Relaxed structures from a DFT study of Nb on Cu's site at the 1/2⟨110⟩ 60° dislocation in Cu (Fm-3m)

They can include metastable forms and reference structures, such as a clean host or a free molecule. Learned potentials proposed many of the starting structures, and made any amorphous part.

The defect in the dipole's cell (Cu629Nb), relaxed in PBEsol with the first 426 atoms held:
630
Lattice="38.3183 0 -0.6299 1.134 24.7042 0.6525 0 0 7.559" pbc="T T T"
Cu 18.339 0.992 -0.262
Cu 37.302 9.267 -0.253
Cu 22.832 0.849 -0.23
Cu 27.319 0.823 -0.156
Cu 19.851 2.97 -0.183
Cu 34.447 11.239 -0.177
Cu 31.819 0.883 -0.057
Cu 24.316 2.868 -0.147
Cu 28.772 2.868 -0.083
Cu 25.798 4.902 -0.086
Cu 21.376 4.965 -0.121
Cu 16.905 5.121 -0.135
Cu 22.924 6.986 -0.073
Cu 27.272 6.958 -0.053
Cu 31.613 7.018 -0.056
Cu 18.603 7.118 -0.092
Cu 35.933 7.139 -0.117
Cu 33.022 9.123 -0.106
Cu 30.176 11.139 -0.064
Cu 31.607 13.244 -0.091
Cu 33.232 2.956 -0.027
Cu 37.722 3.107 0.033
Cu 30.205 4.933 -0.049
Cu 34.618 5.036 -0.019
Cu 24.434 9.028 -0.037
Cu 28.729 9.04 -0.048
Cu 20.152 9.137 -0.045
Cu 25.911 11.092 -0.016
Cu 21.645 11.161 -0.004
Cu 23.115 13.19 0.03
Cu 27.36 13.18 -0.005
Cu 28.777 15.287 0.007
Cu 30.151 17.4 0.036
Cu 24.568 15.238 0.063
Cu 20.353 15.375 0.083
Cu 25.974 17.339 0.115
Cu 21.868 17.389 0.132
Cu 24.024 19.441 0.17
Cu 28.649 19.459 0.201
Cu 1.882 7.311 0.271
Cu 25.514 21.459 0.269
Cu 22.476 23.546 0.329
Cu 30.078 21.494 0.379
Cu 26.986 23.493 0.387
Cu 31.522 23.528 0.525
Cu 0.779 5.183 0.729
Cu 3.948 3.23 0.837
Cu 20.588 0.906 1.011
Cu 16.083 1.089 0.986
Cu 11.574 1.232 0.953
Cu 8.514 3.272 1.002
Cu 5.376 5.264 1.049
Cu 25.073 0.823 1.06
Cu 22.087 2.905 1.091
Cu 26.544 2.857 1.143
Cu 17.604 3.058 1.067
Cu 13.071 3.241 1.051
Cu 19.151 5.034 1.129
Cu 14.624 5.216 1.125
Cu 9.965 5.306 1.124
Cu 38.073 7.225 1.056
Cu 35.164 9.186 1.094
Cu 33.741 13.292 1.095
Cu 29.57 0.842 1.157
Cu 34.068 0.947 1.237
Cu 31.001 2.902 1.207
Cu 23.59 4.921 1.154
Cu 28.002 4.907 1.194
Cu 32.408 4.977 1.225
Cu 20.756 7.04 1.176
Cu 25.098 6.959 1.198
Cu 29.444 6.98 1.209
Cu 33.777 7.071 1.185
Cu 16.478 7.215 1.163
Cu 8.213 7.37 1.197
Cu 12.332 7.409 1.169
Cu 26.582 9.021 1.222
Cu 22.288 9.067 1.22
Cu 30.876 9.075 1.191
Cu 18.027 9.23 1.212
Cu 13.807 9.441 1.219
Cu 28.043 11.108 1.226
Cu 32.311 11.181 1.15
Cu 29.481 13.21 1.22
Cu 30.89 15.311 1.211
Cu 32.265 17.403 1.168
Cu 35.471 3.026 1.258
Cu 36.843 5.107 1.274
Cu 23.778 11.107 1.253
Cu 19.519 11.247 1.256
Cu 15.279 11.455 1.26
Cu 25.239 13.164 1.277
Cu 20.992 13.262 1.296
Cu 16.753 13.47 1.3
Cu 22.46 15.28 1.336
Cu 26.672 15.254 1.301
Cu 18.243 15.485 1.344
Cu 4.005 7.338 1.35
Cu 23.921 17.324 1.386
Cu 28.05 17.378 1.352
Cu 19.789 17.499 1.393
Cu 15.524 17.684 1.382
Cu 26.353 19.438 1.435
Cu 21.692 19.502 1.432
Cu 17.148 19.687 1.429
Cu 30.935 19.482 1.532
Cu 23.237 21.484 1.509
Cu 18.7 21.659 1.49
Cu 14.21 21.822 1.469
Cu 15.713 23.815 1.548
Cu 27.796 21.473 1.567
Cu 24.729 23.501 1.611
Cu 20.22 23.628 1.573
Cu 32.362 21.517 1.75
Cu 29.252 23.505 1.707
Cu 33.785 23.576 1.852
Cu 1.669 3.186 1.986
Cu 13.827 1.177 2.232
Cu 6.231 3.251 2.2
Cu 3.078 5.236 2.17
Cu 22.832 0.849 2.29
Cu 18.339 0.992 2.257
Cu 19.851 2.97 2.336
Cu 15.343 3.156 2.32
Cu 10.794 3.279 2.294
Cu 37.302 9.267 2.267
Cu 34.447 11.239 2.343
Cu 27.319 0.823 2.363
Cu 24.316 2.868 2.373
Cu 28.772 2.868 2.437
Cu 25.798 4.902 2.434
Cu 21.376 4.965 2.399
Cu 16.905 5.121 2.384
Cu 7.662 5.286 2.365
Cu 12.299 5.29 2.387
Cu 22.924 6.986 2.447
Cu 18.603 7.118 2.427
Cu 35.933 7.139 2.403
Cu 14.389 7.326 2.424
Cu 10.282 7.41 2.438
Cu 33.022 9.123 2.414
Cu 31.607 13.244 2.429
Cu 33.018 15.344 2.383
Cu 31.819 0.883 2.463
Cu 33.232 2.956 2.492
Cu 30.205 4.933 2.47
Cu 34.618 5.036 2.501
Cu 27.272 6.958 2.466
Cu 31.613 7.018 2.463
Cu 6.117 7.343 2.503
Cu 24.434 9.028 2.483
Cu 28.729 9.04 2.472
Cu 20.152 9.137 2.475
Cu 15.915 9.339 2.473
Cu 11.7 9.499 2.49
Cu 25.911 11.092 2.504
Cu 30.176 11.139 2.456
Cu 21.645 11.161 2.515
Cu 17.398 11.351 2.517
Cu 13.156 11.537 2.525
Cu 23.115 13.19 2.549
Cu 27.36 13.18 2.514
Cu 28.777 15.287 2.526
Cu 37.722 3.107 2.552
Cu 18.872 13.364 2.558
Cu 14.627 13.561 2.56
Cu 24.568 15.238 2.583
Cu 20.353 15.375 2.603
Cu 16.121 15.583 2.602
Cu 25.974 17.339 2.635
Cu 30.151 17.4 2.555
Cu 21.868 17.389 2.652
Cu 17.672 17.601 2.65
Cu 24.025 19.441 2.689
Cu 28.649 19.459 2.72
Cu 19.401 19.596 2.692
Cu 14.919 19.76 2.68
Cu 16.449 21.751 2.742
Cu 1.882 7.311 2.79
Cu 25.514 21.459 2.788
Cu 20.964 21.561 2.758
Cu 22.476 23.546 2.849
Cu 17.964 23.725 2.821
Cu 13.468 23.881 2.791
Cu 30.078 21.494 2.898
Cu 26.986 23.493 2.907
Cu 31.522 23.528 3.045
Cu 0.779 5.183 3.249
Cu 3.948 3.23 3.357
Cu 20.588 0.906 3.531
Cu 16.083 1.089 3.505
Cu 11.574 1.232 3.472
Cu 8.514 3.272 3.521
Cu 25.073 0.823 3.579
Cu 22.087 2.905 3.61
Cu 17.604 3.058 3.587
Cu 13.071 3.241 3.571
Cu 19.151 5.034 3.649
Cu 14.624 5.216 3.644
Cu 5.376 5.264 3.569
Cu 9.965 5.306 3.644
Cu 38.073 7.225 3.576
Cu 35.164 9.186 3.614
Cu 33.741 13.292 3.615
Cu 29.57 0.842 3.676
Cu 26.544 2.857 3.662
Cu 31.001 2.902 3.727
Cu 23.59 4.921 3.674
Cu 28.002 4.907 3.713
Cu 32.408 4.977 3.744
Cu 20.756 7.04 3.696
Cu 25.098 6.959 3.718
Cu 29.444 6.98 3.729
Cu 33.777 7.071 3.705
Cu 16.478 7.215 3.683
Cu 8.213 7.37 3.717
Cu 12.332 7.409 3.689
Cu 26.582 9.021 3.741
Cu 22.288 9.067 3.739
Cu 30.876 9.075 3.711
Cu 18.027 9.23 3.732
Cu 13.807 9.441 3.739
Cu 28.043 11.108 3.746
Cu 32.311 11.181 3.669
Cu 29.481 13.21 3.74
Cu 30.89 15.311 3.731
Cu 32.265 17.403 3.688
Cu 34.068 0.947 3.757
Cu 35.471 3.026 3.777
Cu 36.843 5.107 3.793
Cu 23.778 11.107 3.772
Cu 19.519 11.247 3.776
Cu 15.279 11.455 3.779
Cu 25.239 13.164 3.796
Cu 20.992 13.262 3.816
Cu 16.753 13.47 3.819
Cu 26.672 15.254 3.821
Cu 4.005 7.338 3.87
Cu 22.46 15.28 3.855
Cu 18.243 15.485 3.864
Cu 23.921 17.324 3.905
Cu 28.05 17.378 3.872
Cu 19.789 17.499 3.913
Cu 15.524 17.684 3.902
Cu 17.148 19.687 3.948
Cu 26.353 19.438 3.955
Cu 21.692 19.502 3.951
Cu 23.237 21.484 4.028
Cu 18.7 21.659 4.01
Cu 14.21 21.822 3.989
Cu 30.935 19.482 4.052
Cu 27.796 21.473 4.087
Cu 24.729 23.501 4.13
Cu 20.22 23.628 4.093
Cu 15.713 23.815 4.068
Cu 29.252 23.505 4.226
Cu 32.362 21.517 4.27
Cu 33.785 23.576 4.372
Cu 1.669 3.186 4.505
Cu 6.231 3.251 4.719
Cu 3.078 5.236 4.69
Cu 22.832 0.849 4.81
Cu 18.339 0.992 4.777
Cu 13.827 1.177 4.751
Cu 15.343 3.156 4.84
Cu 10.794 3.279 4.814
Cu 37.302 9.267 4.786
Cu 27.319 0.823 4.883
Cu 24.316 2.868 4.892
Cu 19.851 2.97 4.856
Cu 21.376 4.965 4.919
Cu 16.905 5.121 4.904
Cu 7.662 5.286 4.885
Cu 12.299 5.29 4.907
Cu 18.603 7.118 4.947
Cu 35.933 7.139 4.922
Cu 14.389 7.326 4.943
Cu 33.022 9.123 4.934
Cu 34.447 11.239 4.862
Cu 31.607 13.244 4.948
Cu 33.018 15.344 4.902
Cu 31.819 0.883 4.982
Cu 28.772 2.868 4.956
Cu 33.232 2.956 5.012
Cu 25.798 4.902 4.953
Cu 30.205 4.933 4.99
Cu 34.618 5.036 5.02
Cu 22.924 6.986 4.966
Cu 27.272 6.958 4.986
Cu 31.613 7.018 4.983
Cu 6.117 7.343 5.022
Cu 10.282 7.41 4.958
Cu 24.434 9.028 5.003
Cu 28.729 9.04 4.992
Cu 20.152 9.137 4.994
Cu 15.915 9.339 4.992
Cu 11.7 9.499 5.01
Cu 25.911 11.092 5.023
Cu 30.176 11.139 4.975
Cu 21.645 11.161 5.035
Cu 17.398 11.351 5.037
Cu 13.156 11.537 5.045
Cu 27.36 13.18 5.034
Cu 28.777 15.287 5.046
Cu 37.722 3.107 5.072
Cu 23.115 13.19 5.069
Cu 18.872 13.364 5.078
Cu 14.627 13.561 5.08
Cu 24.568 15.238 5.102
Cu 20.353 15.375 5.122
Cu 16.121 15.583 5.122
Cu 30.151 17.4 5.075
Cu 25.974 17.339 5.155
Cu 21.868 17.389 5.172
Cu 17.672 17.601 5.17
Cu 24.024 19.441 5.209
Cu 28.649 19.459 5.24
Cu 19.401 19.596 5.211
Cu 14.919 19.76 5.199
Cu 1.882 7.311 5.31
Cu 25.514 21.459 5.308
Cu 20.964 21.561 5.278
Cu 16.449 21.751 5.262
Cu 17.964 23.725 5.341
Cu 13.468 23.881 5.311
Cu 30.078 21.494 5.418
Cu 22.476 23.546 5.368
Cu 26.986 23.493 5.427
Cu 31.522 23.528 5.564
Cu 0.779 5.183 5.768
Cu 3.948 3.23 5.877
Cu 16.083 1.089 6.025
Cu 11.574 1.232 5.992
Cu 8.514 3.272 6.041
Cu 25.073 0.823 6.099
Cu 20.588 0.906 6.05
Cu 22.087 2.905 6.13
Cu 17.604 3.058 6.107
Cu 13.071 3.241 6.09
Cu 5.376 5.264 6.088
Cu 38.073 7.225 6.096
Cu 35.164 9.186 6.133
Cu 33.741 13.292 6.134
Cu 29.57 0.842 6.196
Cu 26.544 2.857 6.182
Cu 31.001 2.902 6.247
Cu 23.59 4.921 6.194
Cu 28.002 4.907 6.233
Cu 19.151 5.034 6.168
Cu 14.624 5.216 6.164
Cu 9.965 5.306 6.164
Cu 20.756 7.04 6.215
Cu 25.098 6.959 6.237
Cu 29.444 6.98 6.249
Cu 33.777 7.071 6.224
Cu 16.478 7.215 6.202
Cu 8.213 7.37 6.236
Cu 12.332 7.409 6.209
Cu 30.876 9.075 6.231
Cu 32.311 11.181 6.189
Cu 32.265 17.403 6.207
Cu 34.068 0.947 6.277
Cu 35.471 3.026 6.297
Cu 32.408 4.977 6.264
Cu 36.843 5.107 6.313
Cu 26.582 9.021 6.261
Cu 22.288 9.067 6.259
Cu 18.027 9.23 6.251
Cu 13.807 9.441 6.258
Cu 23.778 11.107 6.292
Cu 28.043 11.108 6.265
Cu 19.519 11.247 6.296
Cu 15.279 11.455 6.299
Cu 25.239 13.164 6.316
Cu 29.481 13.21 6.259
Cu 20.992 13.262 6.335
Cu 16.753 13.47 6.339
Cu 26.672 15.254 6.34
Cu 30.89 15.311 6.251
Cu 4.005 7.338 6.389
Cu 22.46 15.28 6.375
Cu 18.243 15.485 6.384
Cu 23.921 17.324 6.425
Cu 28.05 17.378 6.392
Cu 19.789 17.499 6.433
Cu 15.524 17.684 6.422
Cu 26.353 19.438 6.475
Cu 21.692 19.502 6.471
Cu 17.148 19.687 6.468
Cu 23.237 21.484 6.548
Cu 18.7 21.659 6.53
Cu 14.21 21.822 6.509
Cu 30.935 19.482 6.572
Cu 27.796 21.473 6.606
Cu 24.729 23.501 6.65
Cu 20.22 23.628 6.614
Cu 15.713 23.815 6.588
Cu 29.252 23.505 6.746
Cu 32.362 21.517 6.789
Cu 33.785 23.576 6.892
Cu 1.669 3.186 7.025
Cu 6.231 3.251 7.239
Cu 3.078 5.236 7.209
Cu 13.827 1.177 7.271
Cu 10.794 3.279 7.334
Cu 15.343 3.156 7.359
Cu 7.662 5.286 7.405
Cu 12.299 5.29 7.426
Cu 33.018 15.344 7.422
Cu 6.117 7.343 7.542
Cu 14.389 7.326 7.463
Cu 10.282 7.41 7.478
Cu 15.915 9.339 7.512
Cu 11.7 9.499 7.53
Cu 17.398 11.351 7.556
Cu 13.156 11.537 7.565
Cu 18.872 13.364 7.599
Cu 14.627 13.561 7.599
Cu 16.121 15.583 7.641
Cu 17.672 17.601 7.689
Cu 19.401 19.596 7.732
Cu 14.919 19.76 7.72
Cu 20.964 21.561 7.798
Cu 16.449 21.751 7.781
Cu 13.468 23.881 7.83
Cu 17.964 23.725 7.86
Cu 36.318 1.029 0.006
Cu 33.235 19.516 0.436
Cu 34.636 21.573 0.59
Cu 36.042 23.651 0.636
Cu 2.517 1.184 0.719
Cu 37.764 19.654 0.666
Cu 39.139 21.739 0.676
Cu 36.509 17.537 0.843
Cu 7.054 1.24 0.868
Cu 38.007 13.444 0.907
Cu 36.581 11.314 0.997
Cu 35.15 15.406 1.004
Cu 9.597 9.492 1.249
Cu 5.381 9.427 1.328
Cu 6.794 11.525 1.326
Cu 11.033 11.574 1.277
Cu 8.234 13.633 1.326
Cu 12.497 13.623 1.303
Cu 5.425 15.613 1.329
Cu 9.703 15.718 1.336
Cu 13.989 15.657 1.337
Cu 2.441 17.687 1.333
Cu 6.905 17.769 1.317
Cu 3.857 19.827 1.305
Cu 2.228 23.819 1.325
Cu 2.533 11.456 1.44
Cu 3.966 13.548 1.391
Cu 1.095 15.565 1.445
Cu 11.198 17.779 1.36
Cu 8.31 19.845 1.365
Cu 12.71 19.812 1.406
Cu 5.295 21.866 1.355
Cu 9.759 21.886 1.421
Cu 6.732 23.91 1.413
Cu 1.12 9.35 1.523
Cu 11.229 23.915 1.505
Cu 0.257 1.111 1.929
Cu 35.52 19.577 1.856
Cu 36.895 21.655 1.904
Cu 38.294 23.739 1.925
Cu 38.642 17.619 2.028
Cu 4.785 1.221 2.053
Cu 9.324 1.255 2.181
Cu 38.71 11.387 2.163
Cu 37.28 15.49 2.157
Cu 34.386 17.446 2.241
Cu 35.875 13.361 2.263
Cu 36.318 1.028 2.526
Cu 7.493 9.457 2.54
Cu 4.667 11.49 2.633
Cu 8.914 11.561 2.556
Cu 6.104 13.583 2.61
Cu 10.363 13.648 2.57
Cu 7.549 15.707 2.601
Cu 11.849 15.704 2.594
Nb 4.675 17.733 2.606
Cu 13.363 17.743 2.632
Cu 9.038 17.787 2.611
Cu 1.669 19.723 2.58
Cu 10.508 19.841 2.649
Cu 6.129 19.871 2.612
Cu 3.056 21.82 2.588
Cu 4.481 23.882 2.624
Cu 3.255 9.402 2.669
Cu 1.815 13.492 2.717
Cu 3.226 15.578 2.651
Cu 7.55 21.907 2.65
Cu 11.984 21.868 2.711
Cu 8.996 23.934 2.726
Cu 33.235 19.514 2.956
Cu 34.635 21.572 3.11
Cu 2.517 1.184 3.239
Cu 37.764 19.654 3.182
Cu 39.139 21.739 3.192
Cu 36.041 23.651 3.155
Cu 7.055 1.24 3.388
Cu 38.008 13.445 3.429
Cu 36.51 17.537 3.361
Cu 36.582 11.314 3.518
Cu 35.15 15.406 3.524
Cu 5.381 9.427 3.849
Cu 9.597 9.491 3.769
Cu 6.794 11.525 3.846
Cu 11.033 11.574 3.796
Cu 8.234 13.633 3.843
Cu 12.497 13.624 3.822
Cu 2.229 23.819 3.845
Cu 3.964 13.548 3.917
Cu 5.419 15.615 3.904
Cu 9.703 15.718 3.852
Cu 13.99 15.657 3.858
Cu 2.448 17.684 3.91
Cu 6.905 17.768 3.897
Cu 11.199 17.778 3.88
Cu 3.858 19.829 3.88
Cu 8.309 19.846 3.891
Cu 12.71 19.813 3.927
Cu 5.297 21.867 3.878
Cu 9.758 21.888 3.944
Cu 6.735 23.91 3.935
Cu 1.119 9.349 4.045
Cu 2.533 11.455 3.964
Cu 1.097 15.565 3.969
Cu 11.228 23.916 4.026
Cu 0.255 1.118 4.445
Cu 35.521 19.575 4.376
Cu 36.892 21.656 4.423
Cu 38.294 23.738 4.445
Cu 4.785 1.221 4.572
Cu 38.629 17.621 4.561
Cu 9.318 1.247 4.702
Cu 38.717 11.397 4.682
Cu 37.284 15.492 4.677
Cu 35.876 13.361 4.782
Cu 34.38 17.446 4.756
Cu 36.318 1.03 5.046
Cu 7.494 9.451 5.056
Cu 8.914 11.562 5.074
Cu 6.111 13.57 5.141
Cu 10.367 13.646 5.088
Cu 7.565 15.693 5.125
Cu 11.849 15.704 5.113
Cu 13.37 17.744 5.148
Cu 9.053 17.784 5.144
Cu 1.652 19.733 5.103
Cu 6.082 19.811 5.127
Cu 3.047 21.831 5.12
Cu 4.481 23.877 5.143
Cu 3.255 9.403 5.189
Cu 4.667 11.494 5.155
Cu 1.829 13.52 5.237
Cu 3.256 15.633 5.169
Cu 4.672 17.73 5.162
Cu 10.503 19.839 5.169
Cu 7.521 21.873 5.171
Cu 11.982 21.868 5.23
Cu 8.981 23.919 5.246
Cu 33.237 19.515 5.477
Cu 34.634 21.573 5.629
Cu 37.757 19.656 5.703
Cu 39.134 21.742 5.714
Cu 36.04 23.653 5.675
Cu 2.518 1.181 5.758
Cu 7.054 1.239 5.908
Cu 38.01 13.445 5.948
Cu 36.489 17.538 5.88
Cu 36.582 11.312 6.037
Cu 35.151 15.406 6.043
Cu 9.597 9.49 6.289
Cu 11.034 11.572 6.315
Cu 12.498 13.623 6.342
Cu 5.381 9.428 6.369
Cu 6.801 11.506 6.365
Cu 3.967 13.568 6.433
Cu 8.239 13.629 6.363
Cu 5.414 15.654 6.396
Cu 9.707 15.715 6.372
Cu 13.991 15.658 6.377
Cu 2.482 17.69 6.401
Cu 6.861 17.759 6.387
Cu 11.22 17.778 6.399
Cu 3.866 19.79 6.372
Cu 8.29 19.834 6.408
Cu 12.708 19.813 6.446
Cu 5.29 21.849 6.396
Cu 2.219 23.837 6.364
Cu 2.533 11.461 6.482
Cu 1.108 15.574 6.486
Cu 9.752 21.883 6.462
Cu 6.731 23.905 6.453
Cu 11.226 23.914 6.545
Cu 1.119 9.351 6.563
Cu 35.521 19.578 6.897
Cu 36.892 21.657 6.943
Cu 0.255 1.117 6.972
Cu 38.294 23.738 6.966
Cu 4.784 1.22 7.092
Cu 38.623 17.621 7.054
Cu 9.318 1.248 7.22
Cu 38.716 11.397 7.201
Cu 37.283 15.492 7.195
Cu 35.875 13.362 7.301
Cu 34.383 17.447 7.283
Cu 7.494 9.45 7.582
Cu 8.914 11.562 7.595
Cu 6.113 13.571 7.636
Cu 10.367 13.646 7.61
Cu 7.567 15.693 7.635
Cu 11.849 15.704 7.633
Cu 4.669 17.728 7.612
Cu 9.053 17.783 7.636
Cu 1.651 19.732 7.613
Cu 3.046 21.831 7.614
Cu 3.255 9.403 7.708
Cu 4.667 11.495 7.671
Cu 3.257 15.634 7.694
Cu 13.369 17.744 7.674
Cu 6.08 19.81 7.652
Cu 10.504 19.839 7.686
Cu 7.521 21.873 7.688
Cu 11.983 21.867 7.75
Cu 4.48 23.877 7.663
Cu 1.83 13.52 7.755
Cu 8.981 23.918 7.765

The defect in the perfect supercell (Cu242Nb), relaxed in PBEsol with the first 39 atoms held:
243
Lattice="19.6389 0 1.2598 10.9105 18.5157 1.2598 0 0 7.559" pbc="T T T"
Cu 6.546 6.172 1.26
Cu 8.001 8.229 1.26
Cu 7.274 4.115 2.52
Cu 8.728 6.172 2.52
Cu 5.819 8.229 2.52
Cu 10.183 8.229 2.52
Cu 16.002 10.287 2.52
Cu 20.366 10.287 2.52
Cu 17.457 12.344 2.52
Cu 18.912 14.401 2.52
Cu 6.546 6.172 3.78
Cu 8.001 8.229 3.78
Cu 18.184 10.287 3.78
Cu 22.548 10.287 3.78
Cu 19.639 12.344 3.78
Cu 7.274 4.115 5.039
Cu 8.728 6.172 5.039
Cu 5.819 8.229 5.039
Cu 10.183 8.229 5.039
Cu 16.002 10.287 5.039
Cu 20.366 10.287 5.039
Cu 17.457 12.344 5.039
Cu 18.912 14.401 5.039
Cu 6.546 6.172 6.299
Cu 8.001 8.229 6.299
Cu 18.184 10.287 6.299
Cu 22.548 10.287 6.299
Cu 19.639 12.344 6.299
Cu 7.274 4.115 7.559
Cu 8.728 6.172 7.559
Cu 5.819 8.229 7.559
Cu 10.183 8.229 7.559
Cu 16.002 10.287 7.559
Cu 20.366 10.287 7.559
Cu 17.457 12.344 7.559
Cu 18.912 14.401 7.559
Cu 18.184 10.287 8.819
Cu 22.548 10.287 8.819
Cu 19.639 12.344 8.819
Cu 0.058 0 0.031
Cu 2.219 -0.001 1.273
Cu 6.553 0.001 1.255
Cu 10.901 0.001 1.26
Cu 15.217 -0.002 1.288
Cu 3.648 2.059 1.259
Cu 8.003 2.058 1.261
Cu 12.361 2.059 1.257
Cu 16.712 2.115 1.29
Cu 5.095 4.115 1.26
Cu 9.455 4.114 1.259
Cu 13.816 4.118 1.258
Cu 10.909 6.172 1.259
Cu 15.271 6.181 1.259
Cu 12.365 8.228 1.259
Cu 9.457 10.28 1.26
Cu 13.82 10.289 1.259
Cu 10.915 12.336 1.261
Cu 12.369 14.398 1.26
Cu 4.395 0 2.52
Cu 8.72 0.001 2.516
Cu 13.056 0.002 2.532
Cu 1.46 2.054 2.519
Cu 5.823 2.058 2.519
Cu 10.181 2.058 2.519
Cu 14.53 2.068 2.522
Cu 18.91 2.055 2.518
Cu 2.911 4.114 2.519
Cu 11.633 4.116 2.518
Cu 15.989 4.149 2.532
Cu 20.366 4.113 2.52
Cu 4.365 6.172 2.519
Cu 13.089 6.174 2.519
Cu 17.455 6.183 2.521
Cu 21.822 6.173 2.52
Cu 14.544 8.238 2.517
Cu 18.913 8.233 2.52
Cu 23.276 8.23 2.52
Cu 7.274 10.283 2.52
Cu 11.641 10.279 2.517
Cu 24.731 10.285 2.521
Cu 8.73 12.334 2.522
Cu 13.097 12.342 2.52
Cu 21.819 12.345 2.521
Cu 26.184 12.337 2.522
Cu 10.198 14.367 2.535
Cu 14.551 14.4 2.521
Cu 23.27 14.401 2.522
Cu 27.638 14.38 2.524
Cu 11.656 16.449 2.526
Cu 16.006 16.458 2.522
Cu 20.36 16.458 2.521
Cu 24.714 16.453 2.522
Cu 17.461 0 2.556
Cu 29.11 16.399 2.553
Cu 2.22 -0.001 3.768
Cu 6.556 0 3.783
Cu 10.88 0 3.779
Cu 15.254 0.007 3.777
Cu 3.645 2.059 3.779
Cu 8.002 2.058 3.778
Cu 12.356 2.061 3.779
Cu 16.716 2.074 3.779
Cu 5.095 4.114 3.779
Cu 9.453 4.116 3.779
Cu 13.811 4.122 3.778
Cu 18.18 4.118 3.78
Cu 10.908 6.172 3.779
Cu 15.264 6.199 3.779
Cu 19.64 6.174 3.78
Cu 12.365 8.229 3.779
Cu 16.729 8.236 3.78
Cu 21.095 8.231 3.78
Cu 9.457 10.28 3.78
Cu 13.82 10.287 3.78
Cu 10.922 12.317 3.78
Cu 15.277 12.344 3.78
Cu 24.003 12.346 3.78
Cu 12.374 14.394 3.781
Cu 16.733 14.4 3.78
Cu 21.09 14.402 3.781
Cu 25.459 14.405 3.781
Cu 13.829 16.456 3.781
Cu 18.183 16.458 3.781
Cu 22.541 16.457 3.78
Cu 26.914 16.463 3.781
Cu 10.932 18.509 3.783
Cu 0.059 0.002 5.012
Cu 4.374 0 5.039
Cu 8.722 0 5.045
Cu 13.056 0.001 5.027
Cu 17.453 0 5.005
Cu 1.472 2.064 5.037
Cu 5.826 2.058 5.038
Cu 10.18 2.058 5.038
Cu 14.53 2.068 5.034
Cu 18.911 2.053 5.039
Cu 2.916 4.116 5.038
Cu 11.635 4.116 5.039
Cu 15.987 4.149 5.024
Cu 20.366 4.111 5.038
Cu 4.366 6.172 5.039
Cu 13.089 6.174 5.039
Cu 17.455 6.182 5.038
Cu 21.821 6.17 5.039
Cu 14.544 8.237 5.042
Cu 18.912 8.232 5.039
Cu 23.275 8.227 5.039
Cu 7.273 10.284 5.039
Cu 11.641 10.278 5.043
Cu 24.729 10.285 5.039
Cu 8.731 12.333 5.039
Cu 13.097 12.342 5.04
Cu 21.821 12.344 5.04
Cu 26.184 12.342 5.039
Cu 10.197 14.367 5.028
Cu 14.552 14.4 5.041
Cu 23.274 14.402 5.04
Cu 27.644 14.398 5.04
Cu 11.656 16.448 5.037
Cu 29.109 16.442 5.041
Cu 16.005 16.458 5.04
Cu 20.363 16.459 5.04
Cu 24.726 16.462 5.041
Cu 2.203 0.002 6.301
Cu 6.546 0 6.301
Cu 10.903 0.001 6.298
Cu 15.218 0.001 6.269
Cu 3.65 2.06 6.299
Cu 8.003 2.058 6.298
Cu 12.359 2.058 6.299
Cu 16.714 2.117 6.267
Cu 5.095 4.115 6.3
Cu 9.456 4.114 6.298
Cu 13.817 4.118 6.3
Cu 18.187 4.137 6.295
Cu 10.909 6.171 6.299
Cu 15.271 6.181 6.299
Cu 19.641 6.179 6.297
Cu 12.365 8.227 6.3
Cu 16.729 8.236 6.3
Cu 21.094 8.232 6.298
Cu 9.456 10.28 6.299
Cu 13.82 10.288 6.301
Cu 10.915 12.335 6.3
Cu 15.276 12.344 6.3
Cu 24.003 12.344 6.299
Cu 12.37 14.398 6.302
Cu 16.73 14.402 6.3
Cu 21.091 14.401 6.299
Cu 25.459 14.403 6.299
Cu 13.825 16.457 6.303
Cu 18.183 16.458 6.298
Cu 22.538 16.457 6.3
Cu 26.915 16.461 6.302
Cu 29.113 16.402 7.53
Cu 4.373 0 7.56
Cu 8.729 0 7.557
Cu 13.073 -0.002 7.558
Nb 17.457 0 7.56
Cu 1.473 2.065 7.562
Cu 5.828 2.058 7.559
Cu 10.18 2.058 7.559
Cu 14.548 2.057 7.557
Cu 18.948 2.115 7.561
Cu 2.914 4.118 7.56
Cu 11.637 4.115 7.558
Cu 15.997 4.136 7.559
Cu 20.389 4.145 7.558
Cu 4.366 6.173 7.559
Cu 13.09 6.173 7.559
Cu 17.457 6.186 7.559
Cu 21.832 6.188 7.559
Cu 14.546 8.232 7.559
Cu 18.913 8.234 7.559
Cu 23.281 8.237 7.559
Cu 7.274 10.282 7.559
Cu 11.639 10.284 7.559
Cu 24.733 10.289 7.558
Cu 8.729 12.33 7.559
Cu 13.096 12.343 7.56
Cu 21.819 12.345 7.559
Cu 26.186 12.34 7.558
Cu 10.189 14.38 7.56
Cu 14.549 14.401 7.56
Cu 23.271 14.399 7.558
Cu 27.639 14.381 7.557
Cu 11.638 16.459 7.561
Cu 16.006 16.458 7.56
Cu 20.358 16.458 7.56
Cu 24.713 16.452 7.557
Cu 18.186 4.136 8.821
Cu 19.639 6.178 8.82
Cu 16.729 8.236 8.819
Cu 21.093 8.23 8.819
Cu 15.277 12.345 8.819
Cu 23.994 12.331 8.819
Cu 16.73 14.402 8.82
Cu 21.091 14.402 8.819
Cu 25.436 14.372 8.82
Cu 26.877 16.401 8.818
Cu 13.827 16.458 8.82
Cu 18.183 16.458 8.82
Cu 22.536 16.457 8.819
